Formula	Symmetry	System	Theory	Average volume per atom [Å^3/atom]
monoclinic In₄NP₂As	C2, No. 5	-	PET-OMat-S (machine-learned potential)	24.0
monoclinic InGa₃AlSb₅	Cm, No. 8	uniaxial [1-100] strain of -1.5%	DFT (r2SCAN)	30.0
hexagonal Ti₄Al₃	P6/mmm, No. 191	uniaxial [11-20] strain of -1%	DFT (r2SCAN)	16.1
hexagonal YSiGe	P6₃/mmc, No. 194	-	DFT-PBEsol	19.8
BaTa4C6	P4/mmm	+1% uniaxial strain along [110]	DFT (r2SCAN)	15.2
trigonal PbMn₂F₆	P-31m, No. 162	-	SevenNet-l3i5 (machine-learned potential)	16.2
tetragonal Ti₂Co₄CuRh	P4/mmm, No. 123	at 2.5 GPa	DFT-PBEsol	11.5
monoclinic Ag₂Sb₂MnTe₆	C2/m, No. 12	-	DFT-PBEsol	27.2